{"compound": "8H-zinc monosulfide", "system": "Ru substitutional on Zn (site 2 of 4), 1/24 substitution", "method": "SCAN0", "total spin moment per cell [μB]": 2, "maximum local spin moment [μB]": 1.574}
{"compound": "titanium trisulphide (TiS3)", "space_group": "P21/m", "system": "La substitutional on Ti, 1/8 substitution", "method": "rVV10", "total spin moment per cell [μB]": 0.900, "maximum local spin moment [μB]": 0.075}
{"compound": "CrPd14Te", "space_group": "P4/mmm", "system": "neutral Pd vacancy (site 1 of 5), simulation box of 32 atoms", "method": "OFR2", "remark": "doubtful", "total spin moment per cell [μB]": 5.366}
{"compound": "mercury(II) telluride (HgTe)", "space_group": "F-43m", "system": "Co substitutional on Hg, 1/16 substitution", "method": "PBEsol", "remark": "doubtful: the moment doesn't fit the electron count, so bands are partly filled on this k-mesh", "total spin moment per cell [μB]": 2.852, "maximum local spin moment [μB]": 1.888}
{"compound": "Li2NbO3", "space_group": "C2/m", "system": "vanadium substitutional on Nb, 1/6 substitution", "method": "r2SCAN", "total spin moment per cell [μB]": 2}
{"compound": "3R-indium(II) selenide", "system": "Ta substitutional on Se (site 2 of 2), 1/14 substitution", "method": "GAM", "total spin moment per cell [μB]": 1, "maximum local spin moment [μB]": 0.498}
{"compound": "Si", "space_group": "P2221", "system": "neutral H interstitial, 72-atom cell", "method": "BEEF-vdW", "total spin moment per cell [μB]": 1, "maximum local spin moment [μB]": 0.120}
{"compound": "Na2NbVS4", "space_group": "P-6m2", "system": "Ti substitutional on vanadium, 1/4 substitution", "method": "B1WC", "remark": "doubtful", "total spin moment per cell [μB]": 0.500, "maximum local spin moment [μB]": 0.318}